DFT results

- rhombohedral Sb$_{2}$SnTe$_{4}$ (R$\bar{3}$m), -0.5% uniaxial strain along [1-100]: r2SCAN+rVV10 total energy per atom referenced to zero strain 0.153 meV per atom, stress along the uniaxial loading direction (positive for tension) -0.272 GPa
- monoclinic ordered CaHf$_{0.5}$Zr$_{0.5}$Sb$_{0.5}$P$_{1.5}$ (Pm), -1% biaxial strain in the (001) plane: PET-MAD-S 1.6 (machine-learned potential) total energy per atom referenced to zero strain 2.004 meV per atom, mean biaxial stress (tension positive) -1.428 GPa